formula	system	method	density of states within about 0.2 eV of the Fermi level [states/eV per atom]	mean Fermi velocity [10⁵ m/s]
1T-niobium diselenide	under uniaxial strain of +2.4% in the [11-20] direction, other dimensions fixed	mBEEF	0.636	4.295